## CsCl-type RuSi (Pm-3m), Zn_Ru, 1 in 16
DFT-r2SCAN results
substitution energy E_sub: 3.46 eV

## BaMgAl3 (I-4m2), Li_Mg, 1 in 9
MS-B86bl results
remark: doubtful: it includes the strain energy of another functional's geometry
substitution energy E_sub: 0.16 eV

## L12 Pt3Sn (Pm-3m), Cd_Sn, 1 in 8
r2SCAN+SOC results
substitution energy E_sub: 0.20 eV

## gamma-GaSe (R3m), Sc substituting for Ga (site 2 of 2), 1 in 14
DFT (LDA) results
remark: doubtful: it includes the strain energy of another functional's geometry
substitution energy E_sub: -0.80 eV

## 6R-TaSe2 (R3m), Cr_Ta (site 1 of 2), 1 in 8
rVV10 results
remark: doubtful: the cells may differ in a second way, such as a distortion that only some of them made, so their differences needn't come from the stated change
substitution energy E_sub: 0.71 eV

## Ru4Rh5 (I4/mmm), Ni_Rh (next to 8 Rh and 4 Ru), 1 in 15
MACE-MPA-0 (machine-learned potential) results
substitution energy E_sub: 0.37 eV

## In5GaAsSb5 (P3m1), Te_As, 1 in 4
DFT-PBEsol results
remark: doubtful
substitution energy E_sub: -0.02 eV

## Nb3B2 (P4/mbm), Sn_Nb (6-fold site), 1 in 18
DFT-PBEsol results
substitution energy E_sub: 3.93 eV

## TiCr2Mn (F-43m), vanadium atom occupying a chromium lattice site (next to 4 Cr and 4 Ti), 1 in 16
DFT-PBEsol results
substitution energy E_sub: 0.04 eV

## 1T-SnSe2 (P-3m1), Zn substituting for Sn, 1 in 9
r2SCAN+rVV10 results
substitution energy E_sub: 1.57 eV

## perovskite YGaO3, Sn_Ga, 1 in 8
DFT-r2SCAN results
substitution energy E_sub: 3.65 eV

## Zr2IBr5 (Amm2), Te_I, 1 in 4
PET-OMAD-S+D3(BJ) (machine-learned potential) results
substitution energy E_sub: 0.99 eV

## MgIn2GeN4 (I-42m), Al_Mg, 1 in 5
DFT-HSE06 results
remark: doubtful: it includes the strain energy of another functional's geometry
substitution energy E_sub: 0.34 eV

## In3GaAs4 (Pm), P substituting for As (site 4 of 4), 1 in 16
DFT-r2SCAN results
substitution energy E_sub: 0.02 eV

## Co2AuSe4 (I41/amd), Cl_Se, 1 in 16
SG4 results
remark: doubtful: it includes the strain energy of another functional's geometry
substitution energy E_sub: 0.33 eV

## ZnTe (P6422), Ge substituting for Zn, 1 in 12
r2SCAN+rVV10 results
substitution energy E_sub: 1.46 eV

## InGaAl2P4 (I-4), Si substituting for Al (site 2 of 2), 1 in 10
SCAN+rVV10 results
remark: doubtful: it includes the strain energy of another functional's geometry
substitution energy E_sub: 2.24 eV

## ZrCu2Zn10 (P-1), Au_Zn (10-fold site), 1 in 20
SOGGA results
remark: doubtful: it includes the strain energy of another functional's geometry
substitution energy E_sub: -0.17 eV

## Hf2ZrRhAu2Al3 (Amm2), Ti_Zr, 1 in 4
r2SCAN+D3(BJ)-ATM results
substitution energy E_sub: 0.66 eV

## Hf4Co7Ge6 (Im-3m), Ti_Hf, 1 in 8
PET-MAD-S 1.6 (machine-learned potential) results
substitution energy E_sub: 0.35 eV

## ZrTe (P-6m2), Ca_Zr, 1 in 18
rMS-RPBEl results
remark: doubtful: it includes the strain energy of another functional's geometry
substitution energy E_sub: 0.35 eV

## HfPdSi (Pnma), As substituting for Si, 1 in 8
LDA+SOC results
substitution energy E_sub: 0.27 eV

## LuPdSn (P31m), Sc_Lu, 1 in 9
SevenNet-l3i5 (machine-learned potential) results
substitution energy E_sub: 0.16 eV

## 4H-Ge (P63/mmc), Li substituting for Ge (site 1 of 2), 1 in 32
r2SCAN+rVV10 results
remark: doubtful
substitution energy E_sub: 1.62 eV